When TaNb3S8 (P2/m) is calculated with r2SCAN, the average distance from the S site to its 3 nearest neighbors is 2.457 angstrom.
When Sn3HfS8 (P2/m) is calculated with PBE+D3(BJ), the average distance from the S site to its 3 nearest neighbors is 2.574 angstrom.